When triclinic C$_{13}$H$_{10}$INO$_{4}$ in P$\bar{1}$, #2 is calculated with r2SCAN+rVV10, the Bader partial charge averaged over C sites is 0.38 e, the Bader partial charge averaged over H sites is 0.09 e, the Bader partial charge averaged over O sites is -1.19 e, the Bader partial charge averaged over N sites is -1.27 e and the Bader partial charge averaged over I sites is 0.19 e. When orthorhombic HgBiAs in Cmcm, #63 is calculated with r2SCAN+rVV10, the DOS at the Fermi level is 0.32 per eV per atom. We ran r²SCAN on Ca3Zn2Ge4 in C2/m (remark: metallic, and in good metals electrons carry most of the heat) and found that its B/G ratio is 1.46, its v$_{l}$ is 4.90 km s⁻¹, its transverse elastic wave velocity v$_{t}$ is 2.93 km s⁻¹, its average sound velocity is 3.25 km s⁻¹, its characteristic Debye temperature Θ is 349 K and its minimal lattice thermal conductivity (k$_{min}$) is 0.78 W m-1 K-1. We ran r²SCAN on trigonal AcRuTlH$_{6}$ in P3m1, #156 and found that its mean Bader atomic volume of actinium is 23.4 Å3, its mean Bader atomic volume of ruthenium is 16.6 Å3, its mean Bader atomic volume of thallium is 24.0 Å3 and its mean Bader atomic volume of hydrogen is 6.8 Å3. We ran r²SCAN on orthorhombic Pd$_{2}$Pt$_{3}$Zn in Fddd, #70 and found that its unscreened Drude plasma frequency ħω_p is 4.01 eV, its lowest unscreened intraband plasma energy over electric-field directions is 3.53 eV, its quasi-static Q$_{LSPR}$ (−ε$_{1}$/ε$_{2}$) at 633 nm is 0.78, its absorptance averaged over the solar spectrum in the opaque limit is 26 %, its daylight transmittance of a 10 nm film is 22 % and its hyperbolic window width is 0.00 eV. When ZrMn3Ni12 in P4/mmm is calculated with r²SCAN, the per-atom electron population of the occupied Zr(4d) states is 3.3, the zirconium 4d band centre (filled states only, Fermi level at zero) is -3.24 eV, the per-atom electron population of the occupied Mn(3d) states is 5.7, the manganese 3d band centre (filled states only, Fermi level at zero) is -2.61 eV, the per-atom electron population of the occupied Ni(3d) states is 8.8 and the nickel 3d band centre (filled states only, Fermi level at zero) is -2.12 eV. We ran HSE06 on GeVO4 in I-4 and found that its computed band-gap energy is 2.80 eV. When CaFe2(HPO4)(PO4)2 in P21/c is calculated with r2SCAN+U, the computed min. direct gap is 2.26 eV. We ran r2SCAN+rVV10 on C12H8O10P2W2 in P-1 and found that its electron effective mass along an axis tilted 2 degrees from [10$\bar{1}$] is 2.0 m_e, its electron effective mass m* along a direction tilted 6° from the reciprocal axis b* is 3.8 m_e and its electron effective mass in a direction tilted 23 degrees from the a axis is 8.3 m_e. We ran r2SCAN+rVV10 on trigonal TlMgInCl$_{6}$ in P$\bar{3}$1c, #163 and found that its computed band-gap energy is 3.64 eV. We ran HSE06 on C16H24CdN8O8 in P-1 and found that its computed min. direct gap is 4.07 eV and its computed SOC-corrected band gap is 3.95 eV. We ran r²SCAN on monoclinic Sr$_{3}$Ni$_{4}$Zn$_{2}$ in C2/m, #12 and found that its elastic constant C$_{46}$ is 8.7 GPa. We ran HSE06 on orthorhombic BaSm$_{2}$Se$_{4}$ in Pnma, #62 (remark: 4f levels left out) and found that its computed band-gap energy is 2.07 eV. We ran r2SCAN+U on tetragonal GaHfMoO$_{6}$ in P4$_{2}$nm, #102 and found that its bulk elastic modulus is 230 GPa. When tetragonal BaSr$_{3}$Ni in I4mm, #107 is calculated with r2SCAN+rVV10, the shear elastic modulus is 10.1 GPa, the Young's modulus E is 24.6 GPa, the Poisson's ratio is 0.22, the calculated density is 3.38 g/cm3, the bulk modulus (K) is 14.5 GPa and the universal anisotropic index is 0.14. We ran r2SCAN+rVV10 shifted to the HSE06 gap on orthorhombic TlAlCl$_{4}$ in Pnma, #62 and found that its photon energy hν at the 1 per micron onset of direct absorption is 6.07 eV, its computed offset of the absorption onset above the band gap is 0.24 eV, its photon energy hν at the 10 per micron onset of direct absorption is 6.29 eV, its coefficient of direct absorption for 589 nm light is 0.00 per μm and its ideal solar cell efficiency η (thickness L = 0.5 μm, direct absorption) is 0.0 %. We ran r²SCAN on GaSn2 in C2/m and found that its CIELAB lightness L* is 93, its CIELAB a* is -1, its CIELAB b* is -1 and its metric chroma C*$_{ab}$ is 1. We ran r²SCAN on ZrAs2 in Pnma and found that its per-atom electron population of the occupied Zr(4d) states is 3.0, its zirconium 4d band centre (filled states only, Fermi level at zero) is -3.24 eV, its per-atom electron population of the occupied As(4s) states is 1.6, its arsenic 4s band centre (filled states only, Fermi level at zero) is -11.39 eV, its per-atom electron population of the occupied As(4p) states is 3.5 and its arsenic 4p band centre (filled states only, Fermi level at zero) is -3.72 eV. When K2CrOF5 in Cmcm is calculated with r2SCAN+U shifted to the HSE06 gap, the photon energy hν at the 1 per micron onset of direct absorption is 5.11 eV, the computed offset of the absorption onset above the band gap is 0.95 eV, the photon energy hν at the 10 per micron onset of direct absorption is 5.43 eV, the coefficient of direct absorption for 589 nm light is 0.00 per μm and the ideal solar cell efficiency η (thickness L = 0.5 μm, direct absorption) is 0.0 %. We ran r2SCAN shifted to the HSE06 gap on Bi2O2(SO4) in C2/c and found that its photon energy hν at the 1 per micron onset of direct absorption is 4.45 eV, its computed offset of the absorption onset above the band gap is 0.41 eV, its photon energy hν at the 10 per micron onset of direct absorption is 4.75 eV, its coefficient of direct absorption for 589 nm light is 0.00 per μm and its ideal solar cell efficiency η (thickness L = 0.5 μm, direct absorption) is 0.0 %. When monoclinic CsYbP$_{2}$O$_{7}$ in P2$_{1}$/c, #14 is calculated with r2SCAN shifted to the HSE06 gap, the n$_{∞}$ is 1.53, the electronic dielectric constant is 2.34, the real refractive index (589 nm) is 1.54, the optical birefringence (λ → ∞) is 0.015, the Δn at 589 nm is 0.015 and the Abbe's number is 92. We ran r²SCAN on LaYCo in P21/m and found that its imaginary part of the interband dielectric function at 0.5 eV is 58, its imaginary part of the interband dielectric function at 0.75 eV is 38, its imaginary part of the interband dielectric function at 1 eV is 29, its imaginary part of the interband dielectric function at 1.25 eV is 26, its imaginary part of the interband dielectric function at 1.5 eV is 25 and its imaginary part of the interband dielectric function at 2 eV is 18. We ran r²SCAN on Mg4InSn5 in P4/mmm and found that its formation energy from the elements is -0.04 eV atom⁻¹. When orthorhombic W$_{3}$B$_{2}$ in Immm, #71 is calculated with r²SCAN (remark: elastically unstable), the elastic constant C$_{44}$ is -32.4 GPa, the elastic constant C$_{55}$ is 219 GPa and the elastic constant C$_{66}$ is 274 GPa. We ran r²SCAN on tetragonal MgCuIn$_{2}$ in P4mm, #99 and found that its modulus of the copper nuclear quadrupole coupling e²Qq/h is 0.221 MHz and its highest Cu NQR frequency is 0.110 MHz. When Hf3Ti3In2 in Pmmm is calculated with r²SCAN, the formation energy from the elements is -0.17 eV atom⁻¹. We ran r²SCAN on monoclinic V$_{7}$P$_{4}$ in C2/m, #12 and found that its mean Bader atomic volume of vanadium is 10.2 Å3 and its mean Bader atomic volume of phosphorus is 17.0 Å3. We ran r²SCAN on tetragonal Hf$_{4}$NbC$_{5}$ in I4/m, #87 and found that its Fermi-level DOS projected onto Hf 5d orbitals (per eV per Hf atom) is 0.16, its Fermi-level DOS projected onto Nb 4d orbitals (per eV per Nb atom) is 0.37 and its Fermi-level DOS projected onto C 2p orbitals (per eV per C atom) is 0.16. We ran r²SCAN on orthorhombic Al$_{2}$Sn$_{2}$S$_{5}$ in Pna2$_{1}$, #33 and found that its Bader partial charge averaged over Al sites is 2.34 e, its Bader partial charge averaged over Sn sites is 1.08 e and its Bader partial charge averaged over S sites is -1.37 e. When monoclinic Cu$_{2}$ZrTeS$_{2}$ in C2/m, #12 is calculated with r²SCAN, the elastic constant C$_{46}$ is -1.2 GPa. We ran r²SCAN on orthorhombic Ta$_{6}$NbMo$_{5}$ in Cmmm, #65 and found that its V/N is 16.8 Å^3/atom. When trigonal Cs$_{2}$Pb$_{2}$Ti$_{2}$O$_{7}$ in P$\bar{3}$m1, #164 is calculated with r²SCAN, the electric field gradient (EFG) V$_{zz}$ at titanium nuclei is 3.07 ×10²¹ V/m², the quadrupole asymmetry parameter for titanium is 0.00, the modulus of the titanium nuclear quadrupole coupling e²Qq/h is 18.3 MHz and the highest Ti NQR frequency is 3.93 MHz.